First-principles data

## CsBaSrO6I (space group R3)
HSE06 hybrid DFT results
remark: doubtful: it includes the strain energy of another functional's geometry
alloy formation enthalpy from the R3 parent compounds CsSr2O6I and CsBa2O6I: 5.948 meV/atom